First-principles data

When Ti substituted on the Al site at the Al3Sc (L1₂) Σ11 (113)[1-10] symmetric tilt boundary (boundary loaded with 0.9 solute atoms per nm²) is calculated with r2SCAN (remark: the functionals differ on the solute's moment), the magnetic moment of the Ti solute is 1.35 Bohr magnetons.